Computed values

With PBEsol, we obtain for L21 FeNi₂Ga (spins tetrahedral) an average distance from each atom to its closest neighbor of 2.455 Å. Calculations on LaCe2In2 [Imm2] (+1.6% uniaxial strain along [100], other dimensions held) with PBEsol yield an average distance from each atom to its closest neighbor of 2.956 Å, a shortest center-to-vertex distance in the La coordination polyhedron of 3.200 Å and a maximum first-shell La–neighbour separation r_max of 3.890 Å. With r2SCAN, we obtain for Sr2CuSb2O8 [C2/m] (on the lattice of Sr2CuP2O8) an average distance from each atom to its closest neighbor of 1.922 Å and a mean bond length between the Sb site and its 4 nearest neighbours of 1.858 Å. Calculations on Sc₅CoGa₄ [P4/mmm, no. 123] (-3% biaxial strain in the (001) plane, other dimensions held) with PBEsol yield an average distance from each atom to its closest neighbor of 2.761 Å, a shortest center-to-vertex distance in the Ga coordination polyhedron of 2.808 Å and a maximum first-shell Ga–neighbour separation r_max of 3.531 Å. Calculations on Ta2W3N5 [Amm2] (+2% biaxial strain in the (001) plane, other dimensions held) with r2SCAN yield an average distance from each atom to its closest neighbor of 2.227 Å, a shortest center-to-vertex distance in the N coordination polyhedron of 2.202 Å and a maximum first-shell N–neighbour separation r_max of 2.261 Å. Calculations on a two-dimensional structure of AgSbGa₂S₅ (+2% biaxial strain in its plane) with r2SCAN yield an average distance from each atom to its closest neighbor of 2.396 Å, a distance between the outermost atomic planes of 12.44 Å, a shortest center-to-vertex distance in the Sb coordination polyhedron of 2.705 Å and a maximum first-shell Sb–neighbour separation r_max of 2.816 Å. With HSE06, we obtain for ordered Ga₀.₅Al₀.₅P₀.₂₅As₀.₇₅ [P3m1, no. 156] (+2% uniaxial strain along [0001], other dimensions held) an average distance from each atom to its closest neighbor of 2.440 Å, a shortest center-to-vertex distance in the P coordination polyhedron of 2.413 Å and a maximum first-shell P–neighbour separation r_max of 2.420 Å. Calculations on In4GaP4As [R3m] (on the lattice of In4GaP4Sb) with r2SCAN yield an average distance from each atom to its closest neighbor of 2.545 Å and a mean bond length between the As site and its 4 nearest neighbours of 2.637 Å. Calculations on ordered Tl₂Cd₀.₅Hg₀.₅SiSe₄ [P4̄2m, no. 111] (on the lattice of Tl4CdHgSi2Te8) with r2SCAN yield an average distance from each atom to its closest neighbor of 2.689 Å and a mean bond length between the Se site and its 2 nearest neighbours of 2.554 Å. Calculations on PrRhNiGeSb [P4/nmm, no. 129] (on the lattice of PrRhNiSnSb) with PBEsol yield an average distance from each atom to its closest neighbor of 2.673 Å and a mean bond length between the Ge site and its 4 nearest neighbours of 2.444 Å. Calculations on C7H6N4Se3 [P-1] (on the lattice of C7H6N4S3) with HSE06+D3 yield an average distance from each atom to its closest neighbor of 1.319 Å and an average distance from the Se site to the atoms in its nearest-neighbour shell of 2.105 Å. Calculations on TaTiMoPd [P4mm] (+1.5% shear strain between [100] and [001]) with r2SCAN yield an average distance from each atom to its closest neighbor of 2.722 Å, a shortest center-to-vertex distance in the Mo coordination polyhedron of 2.706 Å and a maximum first-shell Mo–neighbour separation r_max of 3.224 Å. With r2SCAN, we obtain for Ni₂AuAl₄ [R3̄m, no. 166] (on the lattice of Ni2CuAl4) an average distance from each atom to its closest neighbor of 2.397 Å and a mean bond length between the Au site and its 8 nearest neighbours of 2.626 Å. Calculations on RbLiCoSe₂ [I4̄m2, no. 119] (on the lattice of RbLiCdSe2) with PBEsol yield an average distance from each atom to its closest neighbor of 2.756 Å and a mean bond length between the Co site and its 4 nearest neighbours of 2.497 Å. With PBEsol, we obtain for NbTi6Mo [P4/mmm] (on the lattice of NbW6Mo) an average distance from each atom to its closest neighbor of 2.718 Å and a mean bond length between the Ti site and its 8 nearest neighbours of 2.740 Å. With HSE06+D3, we obtain for LiO₂Br [P4₂/ncm, no. 138] (+2.4% biaxial strain in the (001) plane, other dimensions held) an average distance from each atom to its closest neighbor of 1.797 Å, a shortest center-to-vertex distance in the Li coordination polyhedron of 2.000 Å and a maximum first-shell Li–neighbour separation r_max of 2.000 Å. Calculations on Sr2NiI [P21/m] (on the lattice of Sr2PtI) with PBEsol yield an average distance from each atom to its closest neighbor of 2.960 Å and a mean bond length between the Ni site and its 9 nearest neighbours of 3.017 Å. With r2SCAN, we obtain for In₉SnBi₂ [P4/mmm, no. 123] (+1% biaxial strain in the (001) plane, other dimensions held) an average distance from each atom to its closest neighbor of 3.277 Å, a shortest center-to-vertex distance in the Sn coordination polyhedron of 3.276 Å and a maximum first-shell Sn–neighbour separation r_max of 3.436 Å. Calculations on t-selenium (+0.75% shear strain between [0001] and [1-100]) with HSE06+D3 yield an average distance from each atom to its closest neighbor of 2.349 Å, a shortest center-to-vertex distance in the Se coordination polyhedron of 2.348 Å and a maximum first-shell Se–neighbour separation r_max of 2.349 Å. With r2SCAN, we obtain for AlB₅N₆ [P3m1, no. 156] (-3.6% biaxial strain in the (10-10) plane, other dimensions held) an average distance from each atom to its closest neighbor of 1.528 Å, a shortest center-to-vertex distance in the N coordination polyhedron of 1.482 Å and a maximum first-shell N–neighbour separation r_max of 1.608 Å. With r2SCAN, we obtain for BaTiS₄ [C2/c, no. 15] (+2% biaxial strain in the (100) plane, other dimensions held) an average distance from each atom to its closest neighbor of 2.336 Å, a shortest center-to-vertex distance in the S coordination polyhedron of 2.071 Å and a maximum first-shell S–neighbour separation r_max of 2.236 Å. Calculations on Hg2Zn2STe3 [Pmmm] (on the lattice of Hg2Sn2STe3) with r2SCAN yield an average distance from each atom to its closest neighbor of 2.892 Å and a mean bond length between the Zn site and its 6 nearest neighbours of 3.061 Å. With PBEsol, we obtain for Zr2Fe3Co [P63/mmc] (on the lattice of Nb2Fe3Co) an average distance from each atom to its closest neighbor of 2.466 Å and a mean bond length between the Zr site and its 16 nearest neighbours of 2.795 Å. With r2SCAN, we obtain for CrCo₂ [Cmcm, no. 63] (+2% biaxial strain in the (001) plane, other dimensions held) an average distance from each atom to its closest neighbor of 2.439 Å, a shortest center-to-vertex distance in the Cr coordination polyhedron of 2.441 Å and a maximum first-shell Cr–neighbour separation r_max of 2.520 Å.